When an O atom (of a hydroxyl; neighbours Zn at 2.08 Å (which has 5 O), Zn at 2.15 Å (5 O), In at 2.32 Å (6 O); H at 0.966 Å; 0.97 Å from the defect) at interstitial H (charge +1; as a hydroxyl; nearest metals Zn at 2.5 Å, Zn at 2.5 Å, Zn at 2.5 Å, In at 2.6 Å and Zn at 3.1 Å) in amorphous phase of In-Ga-Zn-O with 1:3:6 cation stoichiometry (smeared by 1 eV, energy axis anchored to the peak position measured for ZnO) is calculated with r2SCAN with half a core hole (remark: such values missed their lab check; a learned potential made the glass), the O K-edge onset energy (σ = 0.25 Mb) is 533.25 eV, the spectral centroid E_c of the oxygen K-edge absorption in the range 528 to 548 eV is 540.12 eV, the energy position of peak 1 of 3 in the O K-edge X-ray absorption near-edge structure is 535.5 eV, the photon energy of O K-edge absorption peak 2 of 3 is 539.2 eV and the O K-edge XAS peak energy E_peak (3rd of 3) is 544.3 eV.
When an O atom (neighbours Zn at 2.05 Å (which has 4 O), In at 2.14 Å (5 O), In at 2.17 Å (6 O), In at 2.27 Å (5 O); 2.54 Å from the defect) at an O vacancy (charge 0; the missing O was bonded to 3 In and 1 Zn; nearest metals In at 1.7 Å, In at 2.1 Å, Zn at 2.4 Å, In at 2.7 Å and Zn at 3.1 Å) in amorphous phase of In-Ga-Zn-O with 4:2:3 cation stoichiometry (smeared by 1 eV, energy axis anchored to the peak position measured for ZnO) is calculated with r2SCAN with half a core hole (remark: such values missed their lab check; a learned potential made the glass; it may ionize in a larger cell), the O K-edge onset energy (σ = 0.25 Mb) is 531.05 eV, the spectral centroid E_c of the oxygen K-edge absorption in the range 528 to 548 eV is 538.33 eV, the energy position of peak 1 of 3 in the O K-edge X-ray absorption near-edge structure is 533.4 eV, the photon energy of O K-edge absorption peak 2 of 3 is 538.6 eV and the O K-edge XAS peak energy E_peak (3rd of 3) is 541.8 eV.
We ran LAK with a full core hole on r2SCAN geometries on an O atom (neighbours Ga at 1.91 Å (which has 5 O), Ga at 1.93 Å (5 O), In at 2.13 Å (5 O); 3.03 Å from the defect) at an O vacancy (charge 0; the missing O was bonded to 1 In and 2 Ga; nearest metals Ga at 2.0 Å, In at 2.0 Å, Ga at 2.7 Å, Ga at 3.2 Å and In at 3.5 Å) in amorphous ternary oxide containing indium and gallium in a mole ratio of 3 to 1 (smeared by 1 eV, energy axis anchored to the peak position measured for ZnO) (remark: such values missed their lab check; a learned potential made the glass) and found that its O K-edge onset energy (σ = 0.25 Mb) is 531.88 eV, its spectral centroid E_c of the oxygen K-edge absorption in the range 528 to 548 eV is 538.96 eV, its energy position of peak 1 of 3 in the O K-edge X-ray absorption near-edge structure is 533.8 eV, its photon energy of O K-edge absorption peak 2 of 3 is 541.1 eV and its O K-edge XAS peak energy E_peak (3rd of 3) is 546.3 eV.
We ran r2SCAN with half a core hole on an O atom (neighbours Ga at 1.91 Å (which has 4 O), In at 2.16 Å (5 O), In at 2.18 Å (6 O), In at 2.33 Å (6 O); 2.5 Å from the defect) at an O vacancy (charge 0; the missing O was bonded to 3 In and 1 Ga; nearest metals In at 2.1 Å, In at 2.1 Å, Ga at 2.2 Å, In at 2.4 Å and In at 2.6 Å) in amorphous phase of In-Ga-Zn-O with 3:1:1 cation stoichiometry (smeared by 1 eV, energy axis anchored to the peak position measured for ZnO) (remark: such values missed their lab check; a learned potential made the glass; it may ionize in a larger cell) and found that its O K-edge onset energy (σ = 0.25 Mb) is 531.52 eV, its spectral centroid E_c of the oxygen K-edge absorption in the range 528 to 548 eV is 538.53 eV, its energy position of peak 1 of 4 in the O K-edge X-ray absorption near-edge structure is 534.2 eV, its photon energy of O K-edge absorption peak 2 of 4 is 538.4 eV, its O K-edge XAS peak energy E_peak (3rd of 4) is 540.2 eV and its O K-edge XAS peak position (4th of 4 peaks) is 546.0 eV.